First-principles data

Calculations on MgGeP2 (I-42d) with HSE06 yield an average volume per atom of 22.0 A^3/atom.